Calculated properties

Crystal; Space group; Theory; Formation energy [eV/atom]
Ca2Rh3B; R-3m; r²SCAN; -0.34
ordered IrSBr0.5Cl0.5; Pmm2, no. 25; r2SCAN+rVV10; -0.52
KHgF3; P4/mmm; r²SCAN; -2.17
Ag2FeSiS4; Pc; r2SCAN+rVV10; -0.49
CaBrCl; Pnma; r2SCAN+rVV10; -2.54
Ba2HfReO6; P4/mmm; r²SCAN; -2.97
SbIF8; P-1, no. 2; r2SCAN+rVV10; -2.08
CoMnSe2; Pmc2_1, no. 26; r2SCAN+rVV10; -0.57